DFT results

crystal, system, functional, remark, result
two-atom system of uncharged Cr and Kr in free space, "pair energy minus the sum of the isolated-atom energies, lowest state found", scalar-relativistic CCSD(T), not checked against measurements, interaction energy at a separation of 3 Å 0.091 eV
an isolated pair of neutral Ti atoms, "lowest electronic state found, relative to the separate atoms", scalar-relativistic PBE0, not checked against measurements, interaction energy at a separation of 0.2 Å 9219.1 eV; interaction energy at a separation of 0.25 Å 5767.2 eV; interaction energy at a separation of 0.3 Å 3762.2 eV; interaction energy at a separation of 0.35 Å 2528.3 eV; interaction energy at a separation of 0.4 Å 1756.4 eV; interaction energy at a separation of 0.45 Å 1264.6 eV
two-atom system of uncharged Zn and Hg in free space, "pair energy minus the sum of the isolated-atom energies, lowest state found", scalar-relativistic ωB97M-V, not checked against measurements, interaction energy at a separation of 0.35 Å 8357.5 eV; interaction energy at a separation of 0.4 Å 5718.5 eV; interaction energy at a separation of 0.45 Å 4042.3 eV; interaction energy at a separation of 0.5 Å 2906.3 eV; interaction energy at a separation of 0.6 Å 1529.8 eV; interaction energy at a separation of 0.7 Å 851.6 eV
two-atom system of uncharged Sn and Hg in free space, "pair energy minus the sum of the isolated-atom energies, lowest state found", scalar-relativistic MP2, not checked against measurements, interaction energy at a separation of 1.5 Å 38.91 eV; interaction energy at a separation of 1.6 Å 25.08 eV; interaction energy at a separation of 1.8 Å 10.14 eV; interaction energy at a separation of 2 Å 3.728 eV; interaction energy at a separation of 2.2 Å 1.002 eV; interaction energy at a separation of 2.4 Å -0.067 eV
two-atom system of uncharged He and Se in free space, "pair energy minus the sum of the isolated-atom energies, lowest state found", scalar-relativistic ωB97M-V, not checked against measurements, interaction energy at a separation of 0.3 Å 569.0 eV; interaction energy at a separation of 0.35 Å 397.7 eV; interaction energy at a separation of 0.4 Å 290.2 eV; interaction energy at a separation of 0.45 Å 217.5 eV; interaction energy at a separation of 0.5 Å 165.2 eV; interaction energy at a separation of 0.6 Å 96.11 eV
two-atom system of uncharged He and V in free space, "pair energy minus the sum of the isolated-atom energies, lowest state found", scalar-relativistic Hartree-Fock, not checked against measurements, interaction energy at a separation of 0.05 Å 9302.8 eV; interaction energy at a separation of 0.07 Å 5910.6 eV; interaction energy at a separation of 0.1 Å 3511.4 eV; interaction energy at a separation of 0.125 Å 2483.5 eV; interaction energy at a separation of 0.15 Å 1850.5 eV; interaction energy at a separation of 0.2 Å 1128.7 eV
an isolated pair of neutral V and Ge atoms, "lowest electronic state found, relative to the separate atoms", scalar-relativistic r2SCAN, not checked against measurements, interaction energy at a separation of 0.6 Å 667.9 eV; interaction energy at a separation of 0.7 Å 396.7 eV; interaction energy at a separation of 0.8 Å 249.3 eV
two-atom system of uncharged Co and La in free space, "pair energy minus the sum of the isolated-atom energies, lowest state found", scalar-relativistic ωB97M-V, not checked against measurements, interaction energy at a separation of 0.7 Å 679.5 eV; interaction energy at a separation of 0.8 Å 397.6 eV; interaction energy at a separation of 0.9 Å 230.9 eV; interaction energy at a separation of 1 Å 134.3 eV; interaction energy at a separation of 1.1 Å 78.60 eV; interaction energy at a separation of 1.2 Å 45.89 eV
two-atom system of uncharged P and Lu in free space, "pair energy minus the sum of the isolated-atom energies, lowest state found", scalar-relativistic CCSD(T), not checked against measurements, interaction energy at a separation of 1.8 Å 1.436 eV; interaction energy at a separation of 2 Å -1.614 eV; interaction energy at a separation of 2.2 Å -2.707 eV
two-atom system of uncharged B and Se in free space, "pair energy minus the sum of the isolated-atom energies, lowest state found", scalar-relativistic LDA, not checked against measurements, interaction energy at a separation of 1.4 Å -2.787 eV; interaction energy at a separation of 1.5 Å -4.781 eV
two-atom system of uncharged Fe and Br in free space, "pair energy minus the sum of the isolated-atom energies, lowest state found", scalar-relativistic r2SCAN, not checked against measurements, interaction energy at a separation of 1.2 Å 40.82 eV; interaction energy at a separation of 1.3 Å 24.81 eV; interaction energy at a separation of 1.4 Å 14.50 eV; interaction energy at a separation of 1.5 Å 7.765 eV; interaction energy at a separation of 1.6 Å 3.366 eV; interaction energy at a separation of 1.8 Å -1.265 eV
an isolated pair of neutral Pd and Sb atoms, "lowest electronic state found, relative to the separate atoms", scalar-relativistic PBE0, not checked against measurements, interaction energy at a separation of 0.35 Å 8906.3 eV; interaction energy at a separation of 0.4 Å 6150.9 eV; interaction energy at a separation of 0.45 Å 4448.7 eV; interaction energy at a separation of 0.5 Å 3314.0 eV; interaction energy at a separation of 0.6 Å 1887.5 eV; interaction energy at a separation of 0.7 Å 1084.0 eV
two-atom system of uncharged Ag and Ba in free space, "pair energy minus the sum of the isolated-atom energies, lowest state found", scalar-relativistic Hartree-Fock, not checked against measurements, interaction energy at a separation of 1.4 Å 52.47 eV; interaction energy at a separation of 1.5 Å 35.54 eV; interaction energy at a separation of 1.6 Å 24.43 eV; interaction energy at a separation of 1.8 Å 12.04 eV; interaction energy at a separation of 2 Å 6.232 eV; interaction energy at a separation of 2.2 Å 3.246 eV
two-atom system of uncharged Mn and Zn in free space, "pair energy minus the sum of the isolated-atom energies, lowest state found", scalar-relativistic Hartree-Fock, not checked against measurements, interaction energy at a separation of 0.6 Å 636.0 eV; interaction energy at a separation of 0.7 Å 367.8 eV; interaction energy at a separation of 0.8 Å 227.5 eV; interaction energy at a separation of 0.9 Å 146.5 eV; interaction energy at a separation of 1 Å 96.32 eV; interaction energy at a separation of 1.1 Å 63.89 eV
two-atom system of uncharged F and Na in free space, "pair energy minus the sum of the isolated-atom energies, lowest state found", scalar-relativistic MP2, not checked against measurements, interaction energy at a separation of 0.9 Å 42.00 eV; interaction energy at a separation of 1 Å 27.47 eV; interaction energy at a separation of 1.1 Å 15.93 eV; interaction energy at a separation of 1.2 Å 7.697 eV; interaction energy at a separation of 1.3 Å 2.389 eV; interaction energy at a separation of 1.4 Å -0.902 eV
an isolated pair of neutral Ba and Os atoms, "lowest electronic state found, relative to the separate atoms", scalar-relativistic ωB97M-V, not checked against measurements, interaction energy at a separation of 0.4 Å 8876.1 eV; interaction energy at a separation of 0.45 Å 6172.8 eV; interaction energy at a separation of 0.5 Å 4447.5 eV; interaction energy at a separation of 0.6 Å 2460.4 eV; interaction energy at a separation of 0.7 Å 1415.0 eV; interaction energy at a separation of 0.8 Å 843.1 eV
two-atom system of uncharged Be and Mn in free space, "pair energy minus the sum of the isolated-atom energies, lowest state found", scalar-relativistic LDA, not checked against measurements, interaction energy at a separation of 1.4 Å 2.097 eV; interaction energy at a separation of 1.5 Å 1.042 eV; interaction energy at a separation of 1.6 Å 0.359 eV; interaction energy at a separation of 1.8 Å -0.243 eV; interaction energy at a separation of 2 Å -0.633 eV; interaction energy at a separation of 2.2 Å -0.724 eV
two-atom system of uncharged H and Na in free space, "pair energy minus the sum of the isolated-atom energies, lowest state found", scalar-relativistic ωB97M-V, not checked against measurements, interaction energy at a separation of 0.05 Å 2337.9 eV; interaction energy at a separation of 0.07 Å 1510.1 eV; interaction energy at a separation of 0.1 Å 919.4 eV; interaction energy at a separation of 0.125 Å 656.5 eV; interaction energy at a separation of 0.15 Å 487.6 eV; interaction energy at a separation of 0.2 Å 288.7 eV
an isolated pair of neutral Te and Xe atoms, "lowest electronic state found, relative to the separate atoms", scalar-relativistic r2SCAN, not checked against measurements, interaction energy at a separation of 2.4 Å 1.870 eV; interaction energy at a separation of 2.6 Å 1.076 eV; interaction energy at a separation of 2.8 Å 0.862 eV; interaction energy at a separation of 3 Å 0.454 eV; interaction energy at a separation of 3.25 Å 0.165 eV; interaction energy at a separation of 3.5 Å 0.042 eV
two-atom system of uncharged Be and Os in free space, "pair energy minus the sum of the isolated-atom energies, lowest state found", scalar-relativistic PBE0, not checked against measurements, interaction energy at a separation of 0.45 Å 661.7 eV; interaction energy at a separation of 0.5 Å 482.1 eV; interaction energy at a separation of 0.6 Å 270.2 eV
two-atom system of uncharged Ti and Cd in free space, "pair energy minus the sum of the isolated-atom energies, lowest state found", scalar-relativistic ωB97M-V, not checked against measurements, interaction energy at a separation of 2.2 Å 1.690 eV; interaction energy at a separation of 2.4 Å 0.822 eV; interaction energy at a separation of 2.6 Å 0.438 eV
two-atom system of uncharged Na and K in free space, "pair energy minus the sum of the isolated-atom energies, lowest state found", scalar-relativistic r2SCAN, not checked against measurements, interaction energy at a separation of 0.9 Å 85.30 eV; interaction energy at a separation of 1 Å 60.82 eV; interaction energy at a separation of 1.1 Å 43.46 eV; interaction energy at a separation of 1.2 Å 30.59 eV; interaction energy at a separation of 1.3 Å 21.23 eV; interaction energy at a separation of 1.4 Å 14.65 eV
two-atom system of uncharged Fe and Cu in free space, "pair energy minus the sum of the isolated-atom energies, lowest state found", scalar-relativistic r2SCAN, not checked against measurements, interaction energy at a separation of 0.25 Å 8049.6 eV; interaction energy at a separation of 0.3 Å 5205.4 eV; interaction energy at a separation of 0.35 Å 3555.3 eV; interaction energy at a separation of 0.4 Å 2482.5 eV; interaction energy at a separation of 0.45 Å 1699.6 eV; interaction energy at a separation of 0.5 Å 1186.1 eV
two-atom system of uncharged Mo and W in free space, "pair energy minus the sum of the isolated-atom energies, lowest state found", scalar-relativistic Hartree-Fock, not checked against measurements, interaction energy at a separation of 0.35 Å 10404.8 eV; interaction energy at a separation of 0.4 Å 7131.4 eV; interaction energy at a separation of 0.45 Å 4988.2 eV; interaction energy at a separation of 0.5 Å 3507.4 eV; interaction energy at a separation of 0.6 Å 1856.4 eV; interaction energy at a separation of 0.7 Å 1060.2 eV
two-atom system of uncharged P and Pd in free space, "pair energy minus the sum of the isolated-atom energies, lowest state found", scalar-relativistic CCSD(T), not checked against measurements, interaction energy at a separation of 1.2 Å 36.27 eV; interaction energy at a separation of 1.3 Å 21.69 eV; interaction energy at a separation of 1.4 Å 12.55 eV; interaction energy at a separation of 1.5 Å 6.616 eV; interaction energy at a separation of 1.6 Å 2.861 eV; interaction energy at a separation of 1.8 Å -0.830 eV
an isolated pair of neutral Br and Pd atoms, "lowest electronic state found, relative to the separate atoms", scalar-relativistic PBE0, not checked against measurements, interaction energy at a separation of 0.3 Å 9810.2 eV; interaction energy at a separation of 0.35 Å 6592.4 eV; interaction energy at a separation of 0.4 Å 4661.6 eV; interaction energy at a separation of 0.45 Å 3313.1 eV; interaction energy at a separation of 0.5 Å 2360.2 eV; interaction energy at a separation of 0.6 Å 1296.1 eV
two-atom system of uncharged Ar and Ba in free space, "pair energy minus the sum of the isolated-atom energies, lowest state found", scalar-relativistic r2SCAN, not checked against measurements, interaction energy at a separation of 3.25 Å 0.167 eV; interaction energy at a separation of 3.5 Å 0.122 eV; interaction energy at a separation of 3.75 Å 0.094 eV; interaction energy at a separation of 4 Å 0.066 eV
two-atom system of uncharged Ni and Te in free space, "pair energy minus the sum of the isolated-atom energies, lowest state found", scalar-relativistic ωB97M-V, not checked against measurements, interaction energy at a separation of 1.3 Å 38.39 eV; interaction energy at a separation of 1.4 Å 23.43 eV; interaction energy at a separation of 1.5 Å 13.82 eV; interaction energy at a separation of 1.6 Å 7.598 eV; interaction energy at a separation of 1.8 Å 1.015 eV; interaction energy at a separation of 2 Å -1.492 eV
two-atom system of uncharged Cr and Mo in free space, "pair energy minus the sum of the isolated-atom energies, lowest state found", scalar-relativistic MP2, not checked against measurements, interaction energy at a separation of 0.3 Å 6827.4 eV; interaction energy at a separation of 0.35 Å 4548.0 eV; interaction energy at a separation of 0.4 Å 3163.5 eV; interaction energy at a separation of 0.45 Å 2271.5 eV; interaction energy at a separation of 0.6 Å 940.8 eV; interaction energy at a separation of 0.7 Å 523.7 eV
an isolated pair of neutral F and I atoms, "lowest electronic state found, relative to the separate atoms", scalar-relativistic CCSD(T), not checked against measurements, interaction energy at a separation of 0.5 Å 937.7 eV; interaction energy at a separation of 0.6 Å 534.2 eV; interaction energy at a separation of 0.7 Å 325.5 eV; interaction energy at a separation of 0.8 Å 204.6 eV; interaction energy at a separation of 0.9 Å 126.2 eV; interaction energy at a separation of 1 Å 75.26 eV
two-atom system of uncharged Mo and Sn in free space, "pair energy minus the sum of the isolated-atom energies, lowest state found", scalar-relativistic MP2, not checked against measurements, interaction energy at a separation of 0.4 Å 5702.5 eV; interaction energy at a separation of 0.45 Å 4079.4 eV; interaction energy at a separation of 0.5 Å 3024.9 eV; interaction energy at a separation of 0.6 Å 1739.3 eV; interaction energy at a separation of 0.7 Å 1012.5 eV; interaction energy at a separation of 0.8 Å 596.2 eV
two-atom system of uncharged Cs and Ta in free space, "pair energy minus the sum of the isolated-atom energies, lowest state found", scalar-relativistic LDA, "not checked against measurements; lacks spin-orbit coupling, which matters here", interaction energy at a separation of 1.2 Å 134.8 eV; interaction energy at a separation of 1.3 Å 90.93 eV; interaction energy at a separation of 1.4 Å 61.13 eV; interaction energy at a separation of 1.5 Å 40.65 eV; interaction energy at a separation of 1.6 Å 26.91 eV; interaction energy at a separation of 1.8 Å 11.34 eV